Simulation summary

MgSr₅ (101̄0) surface (No. 189), 6.1 Å thin film by TM => electron work function 2.67 eV
RhPdSe₃ (101̄0) surface (No. 148), 5.5 Å thin film by DFT (PBEsol) => electron work function 5.24 eV
NiZrGe (100) surface (No. 62), 13.0 Å thin film by GAM => electron work function 4.26 eV
CuNiY, (110) slab, ~9 Å thick, indexed on the ordered crystal's axes by DFT (PBEsol) => electron work function 3.23 eV
GePbC (112̄0) surface (No. 164), 7.7 Å thin film by DFT (r2SCAN) => electron work function 4.33 eV
AlZn₂Au₂ (010) surface (No. 36), 13.7 Å thin film by hybrid DFT (HSE06) => electron work function 4.32 eV
MoW₂Nb₈ (110) surface (No. 12), 8.5 Å thin film by DFT (PBEsol) => electron work function 3.94 eV
WNbSSe₃ (No. 31), free-standing 2D crystal, layer count 3 by r2SCAN+D3(BJ) (remark: doubtful) => electron work function 5.67 eV
gray arsenic (No. 166), free-standing 2D crystal, layer count 3 by DFT-LDA (remark: doubtful) => electron work function 4.61 eV; vs measured: As (R-3m): work function = 4.72 eV (photoelectric)
gamma-zirconium monohydride (101) surface, 10.8 Å thin film by WC => electron work function 3.92 eV
SnCu₂Cl₆, neutral vacant Sn site in a sheet, calculated in a cell of 36 atoms by vdW-DF2 => electron work function 6.63 eV
FeRh5Ga4 (P4/mmm), (101) surface, 11.7 Å film by DFT (r2SCAN) => electron work function 4.14 eV
Sn₄AuSb (001) surface (No. 15), 11.8 Å thin film by r2SCAN-L => electron work function 4.13 eV
Co4InO8 (F-43m), (001) surface, 8.1 Å film by DFT (r2SCAN) => electron work function 5.74 eV
YNi2Ga, (11-20) film, about 12 Å thick (on the ordered crystal's own axes) by vdW-DF-cx => electron work function 4.24 eV
Ba2Ag2Sn, (010) film, about 13 Å thick (on the ordered crystal's own axes), with Au for the outermost Ag by DFT (PBEsol) => electron work function 2.83 eV
Au₃Ge₂ (110) surface (No. 2), 8.9 Å thin film by DFT (PBEsol) => electron work function 4.81 eV
In₂ZnPd₃ (101) surface (No. 123), 12.0 Å thin film by hybrid DFT (HSE06) => electron work function 4.22 eV
SnHf₃Se₆Te₂, Br on the Te site (next to 3 Hf) in a sheet, substitution level 1/6 by HISS (remark: doubtful) => electron work function 5.46 eV
Sn₂VS₆ (No. 148), free-standing 2D crystal, 1-layer-thick film by DFT (r2SCAN) (remark: doubtful) => electron work function 6.29 eV
Ag8In2Sn (C2/m), (110) surface, 8.1 Å film by DFT (r2SCAN) => electron work function 4.14 eV
YNiZn3 (P21/m), (001) surface, 13.0 Å film by hybrid DFT (HSE06) => electron work function 3.27 eV
Ru₃TiP₂ (010) surface (No. 26), 13.6 Å thin film by DFT (r2SCAN) => electron work function 3.98 eV
RuIr2Co2, (0001) film, about 10 Å thick (on the ordered crystal's own axes), with Ag for the outermost Ir by BEEF-vdW => electron work function 4.81 eV
Au₃Mn (0001) surface (No. 194), 11.7 Å thin film by DFT (r2SCAN) (remark: not the ground state) => electron work function 4.82 eV
SnBa₄P (101) surface (No. 123), 4.6 Å thin film by r2SCAN+SOC => electron work function 1.95 eV
Al₂Cu₄Ag (100) surface (No. 139), 7.5 Å thin film by r2SCAN+D3(BJ)-ATM => electron work function 4.08 eV
VSe₅, Mo on the vanadium site in a sheet, substitution level 1/6 by DFT (PBEsol) (remark: doubtful) => electron work function 4.43 eV
AuPtCa₂ (110) surface (No. 11), 10.2 Å thin film by DFT (r2SCAN) => electron work function 3.88 eV
Ga₄IrCa (001) surface (No. 51), 6.9 Å thin film by DFT (r2SCAN) => electron work function 3.45 eV
AuV₅ (100) surface (No. 65), 8.7 Å thin film by HISS => electron work function 4.58 eV
Zn₄Ag₃Rh (110) surface (No. 123), 6.5 Å thin film by r2SCAN+D3(BJ)-ATM => electron work function 4.53 eV